r2SCAN gives MgCaSi (10-10) (space group P63/mmc, #194) (remark: perhaps lowered by a distortion) a surface energy per unit area of 0.78 J m⁻².

r²SCAN+rVV10 predicts that ScCs3ICl5 (space group P21/m, #11) has a D_calc of 3.35 g/cc, a formation energy ΔEcp relative to the most competing phases of 48 meV atom⁻¹ and a cohesive energy per atom of 3.77 eV per atom.

r2SCAN predicts that In2Ni7Ca3 (space group R3m, #160) has a ΔHf of -0.17 eV per atom.

the study of a defect (r²SCAN+rVV10, against HSE06's band edges, with one trapped carrier's self-interaction removed) gives tellurium incorporated on the iodine sublattice in Sr8NaN4I5 (space group P-3m1, #164) an E_form (mid-gap Fermi level, growth conditions favoring the defect) of 1.04 eV and an E_peak of the acceptor emission of 2.03 eV.

r²SCAN+U predicts that a neutral vacant oxygen site in Fe2Sr3O5 (space group Immm, #71) has a vacancy-induced change in total magnetic moment of 0.00 μB.

VASP (PBEsol) gives GaAs doped with carbon to 10^17 atoms/cm³ and grown at a temperature of 400 °C (anion share 0) a log₁₀ of the valence-band hole concentration in cm⁻³ of 17.01 and a supersaturation of the dopant of 0.971 eV.

r2SCAN predicts that SmRhO3 (space group Pnma) (remark: 4f moments left out) has a net magnetization of 0.00 μ_B/atom.

r2SCAN gives the (10-11) surface of Ba2Rh3In (space group R-3m) a work function of 2.19 eV.